Calculated properties

[WC] AsBeGeP (#6), neutral P vacancy (next to 3 Be and 1 Ge), supercell size: 32 atoms: density of states within about 0.4 eV of the Fermi energy = 0.115 states/eV per atom